[r²SCAN on HSE06 geometries] wurtzite GaN (space group P63mc), Be on Ga's site next to Fe on Ga's site, charge -1, spin 5/2, about C1 symmetry, nucleus: Ga with 4 N at 1.93 to 1.96 Å, 3.22 Å from the atom with the most spin (remark: the isotropic part lacks core polarization; in a test radical the isotropic part was over 25% off the all-electron value): isotropic hf interaction constant a of ⁶⁹Ga = 8.39 MHz, b(⁶⁹Ga) (axial hf term, A∥ = a + 2b) = 0.97 MHz